When gaseous Mn(CO) (name: carbonylmanganese) is calculated with binary-encounter-Bethe (BEB) theory on G0W0 levels//ωB97X-D3(BJ) (remark: not checked against measurements), the peak total electron-impact ionization cross section is 7.41 Å² and the electron energy at the peak of the ionization cross section is 68 eV.